DFT results

When LaScGa₃ (Cmcm) is calculated with r2SCAN, the volume is 22.4 Å^3/atom.

We ran r2SCAN+rVV10 on Ba₂PdAgSb₂ (P6̄m2) and found that its compression modulus is 52 GPa.